Relaxed structures from a DFT study of the aqueous cleavage of the W-O bond of WO2(OH)-OWO2OH (a cluster model of WO3) by acid hydrolysis with H3O⁺; 2 further explicit waters, hydrolysis

They can include metastable forms and fragments. Learned potentials proposed many of the starting structures.

The reactants' complex (9 H, 10 O and 2 W atoms, charge +1, singlet), relaxed in B3LYP-D4 in a continuum of water:
21
pbc="F F F"
O -0.693 -2.495 -0.263
W 1.01 -2.27 0.028
O 1.709 -3.798 0.412
O 1.816 -1.63 -1.517
O 1.222 -1.046 1.461
W 0.895 0.77 1.867
O -0.762 0.953 2.339
O 1.135 1.705 0.436
O 1.963 1.388 3.272
O -2.665 1.24 0.319
O -1.763 -0.311 -1.444
O 0.569 0.637 -2.112
H 1.406 -0.799 -1.911
H 2.802 1.859 3.108
H -2.16 0.32 -0.704
H -2.07 1.174 1.101
H -3.547 0.987 0.635
H -1.489 -1.163 -1.002
H -0.898 0.108 -1.774
H 0.833 1.191 -1.344
H 0.688 1.181 -2.907

The products' complex (9 H, 10 O and 2 W atoms, charge +1, singlet), relaxed in B3LYP-D4 in a continuum of water:
21
pbc="F F F"
O -3.264 1.183 -2.554
W -1.943 0.675 -1.573
O -2.148 1.325 0.033
O -0.394 1.365 -2.322
O -1.882 -1.218 -1.429
W 0.85 -1.694 1.375
O 0.603 -0.364 2.484
O 1.771 -1.098 0.042
O 1.731 -3.071 2.291
O 0.05 1.93 1.373
O 1.624 1.573 -0.642
O -0.804 -2.274 0.768
H 0.426 1.493 -1.747
H 2.458 -3.58 1.89
H 2.428 2.086 -0.825
H 0.257 1.098 1.912
H -0.841 1.755 0.937
H 0.726 1.916 0.606
H 1.899 0.643 -0.47
H -1.233 -1.942 -0.071
H -2.316 -1.8 -2.077

The products' complex (9 H, 10 O and 2 W atoms, charge +1, singlet), relaxed in B3LYP-D4 in a continuum of water:
21
pbc="F F F"
O -1.058 -1.026 1.206
W -1.054 -1.149 -0.526
O -2.687 -1.489 -0.952
O -0.233 -2.837 -0.772
O -1.267 0.962 -0.695
W 0.737 1.838 2.327
O 0.019 0.354 3.196
O 1.206 2.989 3.518
O 2.141 1.307 1.183
O -0.713 -0.72 -2.718
O 1.116 -0.474 -0.716
O -0.484 2.531 1.289
H -0.517 -3.404 -1.51
H 3.086 1.378 1.41
H 1.75 -1.202 -0.812
H -1.248 -1.221 -3.356
H 0.198 -0.694 -3.058
H -0.461 -0.268 2.575
H 1.515 0.168 -0.084
H -0.972 1.572 0.045
H -1.075 1.385 -1.55

The reactants' complex (9 H, 10 O and 2 W atoms, charge +1, singlet), relaxed in B3LYP-D4 in a continuum of water:
21
pbc="F F F"
O -2.238 -1.26 -1.547
W -0.623 -1.619 -0.661
O -1.11 -3.018 0.182
O 0.298 -2.483 -2.071
O -0.878 -0.303 0.706
W -0.846 1.514 1.224
O -2.52 1.923 1.201
O -0.139 2.46 -0.053
O -0.315 2.077 2.961
O 1.357 -1.457 0.145
O 1.542 0.794 1.485
O 0.199 0.219 -1.867
H 0.922 -2.031 -2.663
H -1 2.411 3.565
H 1.811 0.664 2.41
H 1.559 -0.618 0.658
H 2.116 -1.671 -0.423
H -2.339 -0.478 -2.119
H 2.155 1.457 1.122
H -0.082 0.311 -2.792
H 0.132 1.109 -1.463
